Computed values

When an O vacancy near the interface of SiO2 on the polar faces of Al0.25Ga0.75N (2.7 Å into the amorphous SiO2 from interface 2, the N face, (000-1), of Al0.25Ga0.75N against SiO2, at a site bonded to 2 Si) is calculated with HISS (remark: one site in one model; one charge is only metastable; includes a wider rearrangement of the stack; not converged with the cell's size; the same calculation in HSE06 missed its lab check), the +2/+1 trap level above the Al<sub>0.25</sub>Ga<sub>0.75</sub>N valence band edge is 4.75 eV.